Relaxed structures from a DFT study of Ti(CH3)Cl3 adsorbed on Al-terminated Al3Ti(110) precovered with 17.9 Ti per nm²

They can include metastable forms and reference structures, such as a clean host or a free molecule. Learned potentials proposed many of the starting structures, and made any amorphous part.

A slab (Al66CCl3H3Ti44), relaxed in rev-vdW-DF2 with the first 48 atoms held:
117
Lattice="10.842 0 0 -2.7105 12.9145 0 0 0 27.5" pbc="T T F"
Al 1.355 2.152 6
Al 4.066 2.152 6
Al 6.776 2.152 6
Al 9.487 2.152 6
Al -1.355 6.457 6
Al 1.355 6.457 6
Al 4.066 6.457 6
Al 6.776 6.457 6
Al -1.355 10.762 6
Al 1.355 10.762 6
Al 4.066 10.762 6
Al 6.776 10.762 6
Al 0 0 7.355
Ti 2.711 0 7.355
Al 5.421 0 7.355
Ti 8.132 0 7.355
Ti 0 4.305 7.355
Al 2.71 4.305 7.355
Ti 5.421 4.305 7.355
Al 8.132 4.305 7.355
Al 0 8.61 7.355
Ti 2.711 8.61 7.355
Al 5.421 8.61 7.355
Ti 8.131 8.61 7.355
Al 1.355 2.152 8.71
Al 4.066 2.152 8.71
Al 6.776 2.152 8.71
Al 9.487 2.152 8.71
Al -1.355 6.457 8.71
Al 1.355 6.457 8.71
Al 4.066 6.457 8.71
Al 6.776 6.457 8.71
Al -1.355 10.762 8.71
Al 1.355 10.762 8.71
Al 4.066 10.762 8.71
Al 6.776 10.762 8.71
Ti 0 0 10.066
Al 2.711 0 10.066
Ti 5.421 0 10.066
Al 8.132 0 10.066
Al 0 4.305 10.066
Ti 2.71 4.305 10.066
Al 5.421 4.305 10.066
Ti 8.132 4.305 10.066
Ti 0 8.61 10.066
Al 2.711 8.61 10.066
Ti 5.421 8.61 10.066
Al 8.131 8.61 10.066
Al 1.356 2.146 11.434
Al 4.067 2.144 11.416
Al 6.785 2.155 11.391
Al 9.495 2.154 11.41
Al 1.35 6.46 11.427
Al 4.053 6.461 11.405
Al 6.774 6.465 11.412
Al -1.35 10.763 11.415
Al 1.368 10.762 11.442
Al 6.766 10.757 11.428
Al -1.354 6.468 11.45
Al 4.063 10.75 11.5
Ti 8.148 0.016 12.732
Al 2.7 4.28 12.723
Ti 5.421 4.3 12.684
Ti 2.722 0.018 12.777
Ti -0.013 4.305 12.753
Al 8.138 4.325 12.755
Al -0.003 8.626 12.773
Ti 2.698 8.587 12.829
Al 5.402 8.603 12.793
Ti 8.124 8.611 12.753
Al -2.704 12.897 12.762
Al 2.738 12.91 12.781
Al 6.778 2.204 14.094
Al 4.077 6.388 14.119
Al 6.82 6.429 14.138
Al 6.687 10.74 14.146
Al -1.34 10.786 14.143
Al 1.371 2.116 14.239
Al 9.542 2.134 14.163
Al 4.034 2.194 14.168
Al 1.292 6.418 14.177
Al 1.405 10.826 14.165
Al 9.455 6.528 14.336
Al 4.017 10.693 15.042
Ti 2.716 4.336 15.439
Ti 5.5 4.292 15.433
Ti 5.361 0.225 15.511
Ti 8.133 0.221 15.468
Ti 8.254 4.217 15.503
Ti 5.46 8.351 15.541
Ti 0.061 8.758 15.503
Ti 8.135 12.78 15.497
Ti -0.022 4.258 15.566
Ti 8.139 8.801 15.568
Ti 2.696 8.178 15.741
Ti 0.032 12.841 15.668
Ti 4.059 2.428 16.938
Ti 6.905 2.403 16.929
Ti 4.161 6.18 16.925
Ti 7.039 6.224 16.888
Ti -1.326 10.722 16.904
Ti 1.706 10.737 16.903
Ti 6.448 10.824 16.874
Ti 1.366 2.529 17.024
Ti 1.299 6.007 17.046
Ti 9.607 1.77 17.15
Ti -1.146 6.861 17.184
Ti 4.054 12.099 17.436
Ti 4.109 9.469 17.521
Ti 9.57 4.362 18.041
C 0.161 6.089 19.004
Cl 7.962 2.525 19.086
Cl 7.991 6.135 19.08
Cl 0.308 2.566 19.173
H 1.276 6.101 19.172
H -0.181 7.07 19.403
H -0.178 5.352 19.769

A slab (Al66CCl3H3Ti44), relaxed in rev-vdW-DF2 with the first 48 atoms held:
117
Lattice="10.842 0 0 -2.7105 12.9145 0 0 0 27.5" pbc="T T F"
Al 1.355 2.152 6
Al 4.066 2.152 6
Al 6.776 2.152 6
Al 9.487 2.152 6
Al -1.355 6.457 6
Al 1.355 6.457 6
Al 4.066 6.457 6
Al 6.776 6.457 6
Al -1.355 10.762 6
Al 1.355 10.762 6
Al 4.066 10.762 6
Al 6.776 10.762 6
Al 0 0 7.355
Ti 2.711 0 7.355
Al 5.421 0 7.355
Ti 8.132 0 7.355
Ti 0 4.305 7.355
Al 2.71 4.305 7.355
Ti 5.421 4.305 7.355
Al 8.132 4.305 7.355
Al 0 8.61 7.355
Ti 2.711 8.61 7.355
Al 5.421 8.61 7.355
Ti 8.131 8.61 7.355
Al 1.355 2.152 8.71
Al 4.066 2.152 8.71
Al 6.776 2.152 8.71
Al 9.487 2.152 8.71
Al -1.355 6.457 8.71
Al 1.355 6.457 8.71
Al 4.066 6.457 8.71
Al 6.776 6.457 8.71
Al -1.355 10.762 8.71
Al 1.355 10.762 8.71
Al 4.066 10.762 8.71
Al 6.776 10.762 8.71
Ti 0 0 10.066
Al 2.711 0 10.066
Ti 5.421 0 10.066
Al 8.132 0 10.066
Al 0 4.305 10.066
Ti 2.71 4.305 10.066
Al 5.421 4.305 10.066
Ti 8.132 4.305 10.066
Ti 0 8.61 10.066
Al 2.711 8.61 10.066
Ti 5.421 8.61 10.066
Al 8.131 8.61 10.066
Al 4.063 2.154 11.42
Al 6.788 2.159 11.37
Al 9.505 2.158 11.4
Al 1.333 6.444 11.432
Al 4.051 6.45 11.403
Al 6.786 6.469 11.424
Al -1.356 10.764 11.413
Al 1.364 10.757 11.432
Al 6.766 10.766 11.423
Al 1.359 2.156 11.461
Al 9.478 6.454 11.497
Al 4.066 10.76 11.495
Al 0.011 0.007 12.736
Ti 8.143 0.027 12.721
Ti 5.425 4.31 12.696
Al 8.149 4.284 12.732
Ti 2.7 8.587 12.72
Al 5.443 0.011 12.768
Al 2.696 4.297 12.78
Al -0.016 8.59 12.775
Al 5.399 8.601 12.792
Ti 8.12 8.621 12.758
Ti 0.015 12.912 12.781
Ti -0.005 4.297 12.865
Al 6.73 2.22 14.042
Al 9.578 2.123 14.118
Al 4.106 6.36 14.136
Al 6.885 6.375 14.125
Al 1.486 10.796 14.144
Al 6.659 10.777 14.112
Al 4.007 2.223 14.157
Al 1.271 6.436 14.167
Al -1.356 10.809 14.151
Al 1.399 2.102 14.315
Al -1.33 6.474 14.906
Al 4.03 10.794 15.229
Ti 8.248 4.039 15.415
Ti 2.783 8.326 15.432
Ti 5.328 0.275 15.461
Ti 8.022 0.337 15.482
Ti 5.427 4.264 15.485
Ti 2.601 4.427 15.54
Ti 0.043 8.839 15.483
Ti 8.113 12.855 15.462
Ti 5.531 8.419 15.567
Ti 8.094 8.834 15.606
Ti 0.056 12.724 15.685
Ti 0.05 4.065 15.865
Ti 7.22 6.128 16.811
Ti 6.356 10.954 16.823
Ti 3.948 2.299 16.918
Ti 6.726 2.363 16.897
Ti 1.324 6.873 16.949
Ti 1.622 10.505 16.932
Ti 9.539 1.767 16.968
Ti 4.335 6.467 17.005
Ti 1.297 1.651 17.06
Ti -1.556 10.726 17.094
Ti -1.254 7.715 17.516
Ti 4.055 9.369 17.587
Ti 3.795 12.313 17.584
Ti 6.781 8.598 18.081
C 5.662 10.497 18.919
H 6.039 11.561 18.926
Cl 7.977 6.516 19.068
Cl 4.597 7.538 19.236
Cl -1.72 9.563 19.227
H 4.577 10.573 19.288
H 6.163 10.045 19.811

A slab (Al66CCl3H3Ti44), relaxed in rev-vdW-DF2 with the first 48 atoms held:
117
Lattice="10.842 0 0 -2.7105 12.9145 0 0 0 27.5" pbc="T T F"
Al 1.355 2.152 6
Al 4.066 2.152 6
Al 6.776 2.152 6
Al 9.487 2.152 6
Al -1.355 6.457 6
Al 1.355 6.457 6
Al 4.066 6.457 6
Al 6.776 6.457 6
Al -1.355 10.762 6
Al 1.355 10.762 6
Al 4.066 10.762 6
Al 6.776 10.762 6
Al 0 0 7.355
Ti 2.711 0 7.355
Al 5.421 0 7.355
Ti 8.132 0 7.355
Ti 0 4.305 7.355
Al 2.71 4.305 7.355
Ti 5.421 4.305 7.355
Al 8.132 4.305 7.355
Al 0 8.61 7.355
Ti 2.711 8.61 7.355
Al 5.421 8.61 7.355
Ti 8.131 8.61 7.355
Al 1.355 2.152 8.71
Al 4.066 2.152 8.71
Al 6.776 2.152 8.71
Al 9.487 2.152 8.71
Al -1.355 6.457 8.71
Al 1.355 6.457 8.71
Al 4.066 6.457 8.71
Al 6.776 6.457 8.71
Al -1.355 10.762 8.71
Al 1.355 10.762 8.71
Al 4.066 10.762 8.71
Al 6.776 10.762 8.71
Ti 0 0 10.066
Al 2.711 0 10.066
Ti 5.421 0 10.066
Al 8.132 0 10.066
Al 0 4.305 10.066
Ti 2.71 4.305 10.066
Al 5.421 4.305 10.066
Ti 8.132 4.305 10.066
Ti 0 8.61 10.066
Al 2.711 8.61 10.066
Ti 5.421 8.61 10.066
Al 8.131 8.61 10.066
Al 4.066 2.146 11.419
Al 6.786 2.159 11.402
Al 9.495 2.159 11.418
Al 1.346 6.455 11.4
Al 4.057 6.455 11.377
Al 6.78 6.461 11.429
Al -1.357 10.763 11.434
Al 1.365 10.76 11.424
Al 6.768 10.767 11.438
Al 1.356 2.148 11.452
Al 9.486 6.452 11.454
Al 4.068 10.765 11.491
Ti 8.143 0.027 12.732
Al 2.699 4.301 12.73
Ti 5.423 4.313 12.715
Ti 2.707 8.591 12.741
Al 5.41 8.605 12.744
Al 0.005 0.005 12.778
Ti 2.722 0.01 12.75
Ti 0.003 4.285 12.781
Al 8.136 4.325 12.777
Al -0.006 8.611 12.77
Ti 8.133 8.604 12.789
Al 2.733 12.911 12.791
Al 6.714 2.236 14.132
Al 1.259 6.427 14.101
Al 4.075 6.397 14.057
Al 1.399 10.759 14.113
Al 4.015 2.232 14.162
Al 9.509 2.177 14.158
Al 6.841 6.42 14.202
Al 6.661 10.74 14.161
Al -1.38 10.764 14.213
Al 1.353 2.138 14.326
Al 9.473 6.435 14.293
Al 4.029 10.712 15.173
Ti 2.608 4.498 15.428
Ti 5.434 8.395 15.437
Ti 8.021 0.288 15.465
Ti 8.115 4.169 15.547
Ti 5.386 4.377 15.517
Ti 2.676 8.252 15.51
Ti -0.058 8.649 15.511
Ti 8.036 12.836 15.533
Ti 5.289 0.149 15.557
Ti 8.118 8.726 15.647
Ti -0.005 12.834 15.576
Ti -0.038 4.266 15.714
Ti 1.683 10.626 16.805
Ti 9.459 1.996 16.943
Ti 3.734 2.592 16.906
Ti 4.06 6.261 16.916
Ti 1.152 6.63 16.905
Ti 6.417 10.659 16.892
Ti 6.439 2.089 16.999
Ti 9.324 6.14 17.034
Ti 6.774 6.737 17.003
Ti 1.301 1.677 17.107
Ti -1.222 11.004 17.117
Ti 4.158 9.201 17.603
Ti 4.058 12.106 17.569
Ti 1.281 12.899 18.107
H 2.066 9.909 18.866
C 2.49 10.957 18.881
Cl 2.79 2.053 19.11
Cl 6.213 1.016 19.23
H 3.591 10.826 19.213
Cl -0.736 11.692 19.313
H 2.044 11.383 19.809

A slab (Al66CCl3H3Ti44), relaxed in rev-vdW-DF2 with the first 48 atoms held:
117
Lattice="10.842 0 0 -2.7105 12.9145 0 0 0 27.5" pbc="T T F"
Al 1.355 2.152 6
Al 4.066 2.152 6
Al 6.776 2.152 6
Al 9.487 2.152 6
Al -1.355 6.457 6
Al 1.355 6.457 6
Al 4.066 6.457 6
Al 6.776 6.457 6
Al -1.355 10.762 6
Al 1.355 10.762 6
Al 4.066 10.762 6
Al 6.776 10.762 6
Al 0 0 7.355
Ti 2.711 0 7.355
Al 5.421 0 7.355
Ti 8.132 0 7.355
Ti 0 4.305 7.355
Al 2.71 4.305 7.355
Ti 5.421 4.305 7.355
Al 8.132 4.305 7.355
Al 0 8.61 7.355
Ti 2.711 8.61 7.355
Al 5.421 8.61 7.355
Ti 8.131 8.61 7.355
Al 1.355 2.152 8.71
Al 4.066 2.152 8.71
Al 6.776 2.152 8.71
Al 9.487 2.152 8.71
Al -1.355 6.457 8.71
Al 1.355 6.457 8.71
Al 4.066 6.457 8.71
Al 6.776 6.457 8.71
Al -1.355 10.762 8.71
Al 1.355 10.762 8.71
Al 4.066 10.762 8.71
Al 6.776 10.762 8.71
Ti 0 0 10.066
Al 2.711 0 10.066
Ti 5.421 0 10.066
Al 8.132 0 10.066
Al 0 4.305 10.066
Ti 2.71 4.305 10.066
Al 5.421 4.305 10.066
Ti 8.132 4.305 10.066
Ti 0 8.61 10.066
Al 2.711 8.61 10.066
Ti 5.421 8.61 10.066
Al 8.131 8.61 10.066
Al 1.358 2.142 11.435
Al 4.066 2.146 11.437
Al 6.777 2.152 11.403
Al 4.067 6.447 11.428
Al -1.353 6.462 11.43
Al 1.358 6.454 11.416
Al 6.776 6.457 11.432
Al -1.351 10.766 11.434
Al 1.353 10.759 11.438
Al 4.064 10.765 11.398
Al 6.78 10.766 11.412
Al 9.49 2.156 11.46
Al 2.713 4.282 12.75
Ti 5.424 4.302 12.743
Ti 2.728 8.6 12.723
Al 5.418 8.605 12.744
Ti 8.134 8.614 12.734
Al 2.708 12.908 12.733
Ti 5.424 12.91 12.733
Al 0.003 0.005 12.799
Ti 2.723 0.015 12.816
Ti -0.003 4.304 12.752
Al 8.134 4.316 12.781
Al 0.011 8.62 12.784
Al 6.8 2.131 14.097
Al 1.35 6.436 14.146
Al 4.036 10.796 14.121
Al 6.801 10.764 14.145
Al 1.341 2.151 14.186
Al 4.07 6.42 14.245
Al 6.76 6.524 14.213
Al 9.456 6.494 14.207
Al -1.327 10.772 14.189
Al 1.314 10.775 14.233
Al 4.084 2.161 14.257
Al 9.498 2.156 14.344
Ti 2.707 8.598 15.436
Ti 2.672 12.871 15.424
Ti 2.69 4.258 15.476
Ti 5.475 4.272 15.549
Ti 5.348 8.727 15.458
Ti 8.106 8.721 15.538
Ti 5.457 12.755 15.512
Ti -0.061 4.42 15.563
Ti 8.039 4.352 15.551
Ti -0.002 8.532 15.572
Ti -2.64 12.81 15.568
Ti 2.721 0.21 15.781
Ti 6.713 1.84 16.835
Ti 1.214 2.279 16.916
Ti 1.552 6.519 16.895
Ti 6.639 10.58 16.94
Ti -1.235 10.723 16.918
Ti 9.254 6.345 17.01
Ti 6.626 6.868 16.996
Ti 1.466 10.417 16.974
Ti 4.002 11.18 16.993
Ti 9.295 2.604 17.148
Ti 4.156 5.937 17.104
Ti 4.183 2.689 17.226
Ti 3.864 8.595 17.73
Ti 6.79 4.151 18.125
H 6.431 1.062 18.85
C 5.857 2.027 18.861
Cl 4.403 4.584 19.09
Cl 7.747 6.351 19.09
H 4.821 1.729 19.163
Cl 8.9 3.266 19.368
H 6.24 2.573 19.752

A slab (Al66CCl3H3Ti44), relaxed in rev-vdW-DF2 with the first 48 atoms held:
117
Lattice="10.842 0 0 -2.7105 12.9145 0 0 0 27.5" pbc="T T F"
Al 1.355 2.152 6
Al 4.066 2.152 6
Al 6.776 2.152 6
Al 9.487 2.152 6
Al -1.355 6.457 6
Al 1.355 6.457 6
Al 4.066 6.457 6
Al 6.776 6.457 6
Al -1.355 10.762 6
Al 1.355 10.762 6
Al 4.066 10.762 6
Al 6.776 10.762 6
Al 0 0 7.355
Ti 2.711 0 7.355
Al 5.421 0 7.355
Ti 8.132 0 7.355
Ti 0 4.305 7.355
Al 2.71 4.305 7.355
Ti 5.421 4.305 7.355
Al 8.132 4.305 7.355
Al 0 8.61 7.355
Ti 2.711 8.61 7.355
Al 5.421 8.61 7.355
Ti 8.131 8.61 7.355
Al 1.355 2.152 8.71
Al 4.066 2.152 8.71
Al 6.776 2.152 8.71
Al 9.487 2.152 8.71
Al -1.355 6.457 8.71
Al 1.355 6.457 8.71
Al 4.066 6.457 8.71
Al 6.776 6.457 8.71
Al -1.355 10.762 8.71
Al 1.355 10.762 8.71
Al 4.066 10.762 8.71
Al 6.776 10.762 8.71
Ti 0 0 10.066
Al 2.711 0 10.066
Ti 5.421 0 10.066
Al 8.132 0 10.066
Al 0 4.305 10.066
Ti 2.71 4.305 10.066
Al 5.421 4.305 10.066
Ti 8.132 4.305 10.066
Ti 0 8.61 10.066
Al 2.711 8.61 10.066
Ti 5.421 8.61 10.066
Al 8.131 8.61 10.066
Al 1.353 2.144 11.398
Al 9.489 2.147 11.411
Al 6.781 2.151 11.413
Al 1.349 6.455 11.398
Al 4.063 6.455 11.387
Al 6.779 6.47 11.417
Al -1.358 10.761 11.405
Al 1.368 10.771 11.42
Al 6.767 10.762 11.45
Al 4.064 2.141 11.46
Al -1.357 6.463 11.453
Al 4.066 10.782 11.508
Ti -0.006 4.318 12.726
Al 2.704 4.279 12.748
Ti 5.408 4.306 12.694
Al 8.133 4.327 12.736
Ti 2.713 8.591 12.723
Al 5.435 0.033 12.85
Ti 8.144 0.019 12.805
Al 0.006 8.618 12.751
Al 5.411 8.632 12.79
Ti 8.137 8.587 12.799
Ti 0.009 12.911 12.765
Al 8.132 12.89 12.752
Al 1.333 2.143 14.079
Al 6.732 2.222 14.13
Al 9.529 2.175 14.146
Al 4.098 6.414 14.092
Al 6.866 6.421 14.145
Al 1.329 6.466 14.106
Al -1.383 10.725 14.116
Al 1.506 10.739 14.113
Al 6.746 10.722 14.199
Al 3.967 2.197 14.381
Al -1.328 6.475 14.367
Al 4.137 10.81 15.058
Ti 5.43 4.409 15.42
Ti 8.217 4.208 15.461
Ti 2.653 4.386 15.501
Ti 2.759 8.375 15.464
Ti 5.548 8.365 15.514
Ti 0.018 8.795 15.463
Ti 0.051 12.536 15.545
Ti -2.7 12.875 15.485
Ti 0.102 4.292 15.552
Ti 5.367 0.256 15.665
Ti 8.126 0.397 15.662
Ti 8.123 8.674 15.723
Ti 1.684 1.862 16.777
Ti 6.77 2.446 16.938
Ti 6.88 6.129 16.922
Ti 1.188 6.767 16.93
Ti 1.725 10.6 16.868
Ti -1.416 10.815 16.882
Ti 6.462 10.834 16.92
Ti 3.919 6.145 17.026
Ti 9.778 2.394 17.062
Ti 4.06 2.928 17.247
Ti 9.554 5.857 17.161
Ti 4.159 9.402 17.444
Ti 4.063 12.026 17.526
Ti 1.398 4.148 18.077
H 1.972 1.112 18.858
C 2.454 2.122 18.854
Cl 3.731 4.848 19.063
Cl 0.302 6.26 19.145
H 3.507 1.925 19.181
Cl 10.128 3.108 19.28
H 2.009 2.653 19.726
